First-principles data

Crystal & Symmetry & System & Functional & Theoretical band gap [eV] \\
\hline
AlB$_{4}$N$_{5}$ & I$\bar{4}$m2 & -2% uniaxial strain along [110] & GW (G0W0@r²SCAN) & 4.5 \\